First-principles data

- Rb$_2$TlInO$_4$ (P2/m): WC theoretical E$_{gap}$ 1.20 eV
- CdScAsS (R3m): evGW@r2SCAN theoretical E$_{gap}$ 2.42 eV
- PbCdSn$_2$Se$_4$ (P2/m), +0.8% biaxial strain in the (001) plane: HSE06 theoretical E$_{gap}$ 0.00 eV
- lanthanum fluorosulfide (LaSF) (P6$_3$/mmc): HSE06 theoretical E$_{gap}$ 2.92 eV [experimental value: LaSF (tetragonal, PbFCl type, P4/nmm): optical gap 3.0 eV (diffuse reflectance)]
- Cu$_4$Ni$_2$Sn$_3$Sb$_3$ (R32), +3% biaxial strain in the (11-20) plane, other dimensions held: optB88-vdW theoretical E$_{gap}$ 0.00 eV
- Cu3Au-type VIr$_3$: HSE12 theoretical E$_{gap}$ 0.00 eV
- cobalt distannide (CoSn$_2$) (I4/mcm), -1.5% uniaxial strain along [110]: LDA theoretical E$_{gap}$ 0.00 eV
- Al$_2$BP$_3$ (P3m1), +3% uniaxial strain along [0001], other dimensions held: HSE06 theoretical E$_{gap}$ 1.71 eV